MoWN2 (space group P3m1), +1% biaxial strain in the (10-10) plane | PET-OMAD-S (machine-learned potential) | V/N 10.0 Å³/atom
body-centered cubic Nb | DFT (LDA) | theoretical density 9.035 g/cc | mean NN distance 2.810 Å | lattice parameter a 3.244 Å | mean bond length between the Nb site and its 8 nearest neighbours 2.810 Å [measured: density 8.55 g/cm³ (annealed sheet), a = 3.294 Å (bcc, 293 K, X-ray diffraction)]
La2ScAl3O9 (space group P-3m1, no. 164), with the lattice vectors of La2YAl3O9 | r2SCAN+rVV10 | calculated minimum direct band gap 2.567 eV
Hf2Zr2Ti3N7 (space group R3m) | PET-OMAD-S (machine-learned potential) | bulk elastic modulus 249 GPa
Al5C3As (space group P63mc, no. 186) | DFT-PBEsol | ΔHf -0.04 eV/atom
SnSi2 (space group I4/mmm, no. 139) | DFT (r2SCAN) | V/N 19.4 Å³/atom
NbWGe2Si2 (space group Cm, no. 8) | DFT (r2SCAN) | average DOS within approximately ±0.2 eV of the Fermi level 0.253 states/eV per atom
Pd2NiCd (space group Pmm2), spins alternating (001) planes | DFT (LDA) (remark: doubtful) | average DOS within approximately ±0.4 eV of the Fermi level 0.937 states/eV per atom